Q: What does PW6B95-D3(BJ)//ωB97X-D3(BJ) give for the gas-phase ligand exchange MoOCl4 + Al(N(CH3)2)3 → MoO(N(CH3)2)Cl3 + Al(N(CH3)2)2Cl (remark: not checked against measurements)?
A: The molar reaction enthalpy Δ_rH at T = 298 K is -121.0 kJ/mol.

Q: What does r2SCAN-D4//ωB97X-D3(BJ) give for the gas-phase reaction in which PH3 adds oxidatively to the acetylacetonato complex Rh(acac)(CO) to produce RhH(acac)(PH2)(CO) (acac: acetylacetonate) (remark: the same calculation in ωB97M-V missed its lab check on transition metals' reaction enthalpies; the bond is only partly broken in the product)?
A: The molar reaction enthalpy Δ_rH at T = 298 K is -151.3 kJ/mol.

Q: What does PW6B95-D3(BJ)//ωB97X-D3(BJ) give for the metathesis reaction ScHBr2 + SiH4 → ScH2Br + SiH3Br in the gas phase (remark: not checked against measurements)?
A: The molar reaction enthalpy Δ_rH at T = 298 K is 147.0 kJ/mol.

Task: estimate the PW6B95-D3(BJ)//ωB97X-D3(BJ) result for the gas-phase abstraction Co(EtCp)2 + H → Co(cyclo[C(CH2CH2)CHCHCHCH])(EtCp) + H2 (remark: the same calculation in ωB97M-V missed its lab check on transition metals' reaction enthalpies; a species has a lower, rearranged form).
Answer: molar reaction enthalpy Δ_rH at T = 298 K -12.1 kJ/mol

Task: estimate the ωB97M-V//ωB97X-D3(BJ) result for the homogeneous gas-phase protolytic reaction between InCl3 and H2O2 producing In(OOH)Cl2 and HCl.
Answer: molar reaction enthalpy Δ_rH at T = 298 K 79.8 kJ/mol, Gibbs free energy of reaction at 100 °C and 1 bar 80.6 kJ/mol, Gibbs free energy of reaction at 200 °C and 1 bar 80.8 kJ/mol, Gibbs free energy of reaction at 300 °C and 1 bar 80.9 kJ/mol and Gibbs free energy of reaction at 400 °C and 1 bar 80.9 kJ/mol

Task: estimate the PBE0-D3(BJ)//ωB97X-D3(BJ) result for the gas-phase oxidative addition RhCp(CO) + PH3 → RhH(PH2)Cp(CO) (remark: the same calculation in ωB97M-V missed its lab check on transition metals' reaction enthalpies).
Answer: molar reaction enthalpy Δ_rH at T = 298 K -177.8 kJ/mol

Task: estimate the CCSD(T)//ωB97X-D3(BJ) result for the gas-phase ligand exchange WH3Cl3 + SiH4 → WH4Cl2 + SiH3Cl (remark: not checked against measurements).
Answer: molar reaction enthalpy Δ_rH at T = 298 K 21.9 kJ/mol

Task: estimate the PW6B95-D3(BJ)//ωB97X-D3(BJ) result for the gas-phase ligand exchange between Zr(N(CH3)2)4 and Al(CH3)3 yielding Zr(N(CH3)2)3(CH3) and Al(N(CH3)2)(CH3)2 (remark: not checked against measurements).
Answer: molar reaction enthalpy Δ_rH at T = 298 K 4.3 kJ/mol

Task: estimate the PBE0-D3(BJ)//ωB97X-D3(BJ) result for the gas-phase reaction MoCp2 + Si(OH)(NH2)3 → MoH(OSi(NH2)3)Cp2 (second reactant: a molecular model of a silanol on nitride; surface modeled: silicon nitride) (remark: not checked against measurements).
Answer: molar reaction enthalpy Δ_rH at T = 298 K -87.1 kJ/mol

Task: estimate the PW6B95-D3(BJ)//ωB97X-D3(BJ) result for the metathesis reaction AlH2(CH3) + SiH4 → AlH3 + SiH3CH3 in the gas phase (remark: not checked against measurements).
Answer: molar reaction enthalpy Δ_rH at T = 298 K 4.3 kJ/mol

Q: What does r2SCAN-D4//ωB97X-D3(BJ) give for the metathesis reaction InHCl2 + BH3 → InH2Cl + BH2Cl in the gas phase (remark: not checked against measurements)?
A: The molar reaction enthalpy Δ_rH at T = 298 K is 5.7 kJ/mol.

Task: estimate the ωB97M-V//ωB97X-D3(BJ) result for the gas-phase addition reaction of WOCl4 with HF giving W(OH)Cl4F (remark: not checked against measurements).
Answer: molar reaction enthalpy Δ_rH at T = 298 K 0.6 kJ/mol, Gibbs free energy of reaction at 100 °C and 1 bar 47.6 kJ/mol, Gibbs free energy of reaction at 200 °C and 1 bar 60.3 kJ/mol, Gibbs free energy of reaction at 300 °C and 1 bar 73.0 kJ/mol and Gibbs free energy of reaction at 400 °C and 1 bar 85.5 kJ/mol

Q: What does ωB97M-V//ωB97X-D3(BJ) give for the Al(CH3)2 + HF abstraction channel of the gas-phase F + AlH(CH3)2 reaction?
A: The molar reaction enthalpy Δ_rH at T = 298 K is -197.1 kJ/mol, the Gibbs free energy of reaction at 100 °C and 1 bar is -200.5 kJ/mol, the Gibbs free energy of reaction at 200 °C and 1 bar is -201.5 kJ/mol, the Gibbs free energy of reaction at 300 °C and 1 bar is -202.3 kJ/mol and the Gibbs free energy of reaction at 400 °C and 1 bar is -203.1 kJ/mol.

Q: What does CCSD(T)//ωB97X-D3(BJ) give for the gas-phase silylation Ti(CH3)Cl3 + SiHCl3 → Ti(SiCl3)Cl3 + CH4 (remark: not checked against measurements)?
A: The molar reaction enthalpy Δ_rH at T = 298 K is -0.8 kJ/mol.

Task: estimate the PBE0-D3(BJ)//ωB97X-D3(BJ) result for the formation of PtH(CH2CHCH2)2(CH3O) from Pt(CH2CHCH2)2 and CH3OH by gas-phase oxidative addition (remark: the same calculation in ωB97M-V missed its lab check on transition metals' reaction enthalpies; a species has a lower, rearranged form).
Answer: molar reaction enthalpy Δ_rH at T = 298 K 114.3 kJ/mol

Task: estimate the PW6B95-D3(BJ)//ωB97X-D3(BJ) result for the Si(CH2)(CH3)3 + HBr abstraction channel of the gas-phase Br + Si(CH3)4 reaction.
Answer: molar reaction enthalpy Δ_rH at T = 298 K 60.3 kJ/mol